DFT-LDA predicts that Ba$_2$ScLiO$_4$ in No. 123 has a second-order elastic constant C$_{13}$ of 33.98 GPa, a second-order elastic constant C$_{33}$ of 157.1 GPa, a second-order elastic constant C$_{44}$ of 5.11 GPa and a Voigt-Reuss-Hill Poisson ratio ν$_{VRH}$ of 0.359.